DFT results

r2SCAN molecular dynamics run on bare MgO(100) slab, one impact of a neutral 15 eV Ar atom, 0° incidence (along the surface normal), flight line 1.09 Å from O and 1.11 Å from Mg in the top plane, slab temperature 0 K, depth = distance below the highest host atom, negative if above (remark: the total energy wasn't well conserved; one trajectory, not a mean) finished: kinetic energy of the target slab 207.8 fs into the simulation = 4.03 eV
r2SCAN molecular dynamics run on reconstructed variant of F-bearing amorphous SiO2, one impact of a neutral 25 eV H atom, incidence ⊥ surface, F 0.56 Å off the incident axis at depth 1.4 Å, Si 0.92 Å off it at depth 2.3 Å, slab T = 0 K, depth from the top host atom (+ below, − above) (remark: one trajectory, not a mean; a learned potential made the glass) finished: kinetic energy of the target slab 68.4 fs into the simulation = 6.84 eV
r2SCAN molecular dynamics run on bare (-111)-oriented monoclinic HfO2 surface, one impact of a neutral 50 eV Xe atom, incidence ⊥ surface, O 0.80 Å off the incident axis at depth 1.2 Å, Hf 1.59 Å off it at depth 1.2 Å, slab T = 0 K, depth from the top host atom (+ below, − above) (remark: one trajectory, not a mean) finished: kinetic energy of the target slab 45.7 fs into the simulation = 9.23 eV, kinetic energy of the target slab 51.6 fs into the simulation = 14.68 eV, kinetic energy of the target slab 126.6 fs into the simulation = 16.94 eV, kinetic energy of the target slab 252.4 fs into the simulation = 12.81 eV, kinetic energy of the target slab 404.6 fs into the simulation = 12.46 eV, kinetic energy of the target slab 494.6 fs into the simulation = 11.05 eV